DFT results

LAK on r²SCAN geometries run on amorphous InGaZnO4, O atom (bonded to 1 In, 1 Ga and 2 Zn; to 1 In, 1 Ga and 1 Zn without the defect; 2.80 Å from the defect) at interstitial H (charge -1; as a hydroxyl; nearest metals Ga at 2.4 Å, Ga at 2.6 Å, Zn at 2.9 Å, In at 2.9 Å and Zn at 3.0 Å) (remark: such values missed their lab check; a learned potential made the glass; it may ionize in a larger cell; metals trap two of the electrons, and in HSE06 such forms are almost never as stable as charge +1; includes a lasting rearrangement of the glass) finished: quadrupole coupling C_Q of ¹⁷O = 2.52 MHz
LAK on r²SCAN geometries run on amorphous In-Ga-Zn-O (In:Ga:Zn = 2:1:1), O atom (bonded to 2 In and 1 Ga; 2.50 Å from the defect) at an O vacancy holding one H (charge +1; as H on metal; the missing O was bonded to 1 In and 2 Ga; nearest metals Ga at 1.8 Å, In at 2.0 Å, Ga at 2.7 Å, Zn at 3.2 Å and In at 3.3 Å) (remark: such values missed their lab check; a learned potential made the glass; the sign means little, as η is near 1) finished: quadrupole coupling C_Q of ¹⁷O = -4.60 MHz